First-principles data

With HSE, we obtain for matlockite-type gadolinium oxide chloride a bulk modulus K at the HSE06 level of 76 GPa, a shear modulus (HSE06) of 36 GPa and an elastic modulus E at the HSE06 level of 94 GPa.
Calculations on a (310) slab of spinel Lu2MnSe4 with r²SCAN yield a surface energy of 0.67 J/m^2.
Calculations on ZrIr (No. 63) with r2SCAN, harmonic yield a minimum optical phonon frequency at q = 0 (r2SCAN, imaginary given as negative) of 65 cm-1, a highest zone-centre mode frequency from r²SCAN, neglecting LO–TO splitting of 236 cm-1, a r2SCAN minimum phonon frequency ω_min over cell-doubling modes (< 0 if imaginary) of 31 cm-1, a largest imaginary phonon frequency (r2SCAN, given as negative, 0 if none) of 0 cm-1, a max. phonon freq. (r2SCAN) of 270 cm-1 and a mean phonon wavenumber at the r²SCAN level of 140 cm-1.
Calculations on Mg5Se4S (No. 166) with HSE yield a calculated energy band gap of 2.72 eV.
With r²SCAN, we obtain for a (111) slab of Mn5Ir (No. 65) a surface energy of 2.02 J/m^2.
With a learned potential, quasi-harmonic to first order, on a structure that the potential relaxed and DFT didn't, we obtain for PdAu (No. 166) a linear thermal expansion coefficient α_c at 300 K calculated with a machine learning interatomic potential of 11.1 ×10⁻⁶ K⁻¹.
With r2SCAN+U, we obtain for a (101) slab of orthorhombic perovskite TbRhO3 (remark: may be polar) a surface energy of 2.01 J/m^2.
With r²SCAN, we obtain for MgCdZn2Te4 (I-4) a calculated density of 5.14 g/cm3, a decomposition energy (negative if stable) of 10 meV/atom and a cohesive energy (E_coh) of 2.53 eV per atom.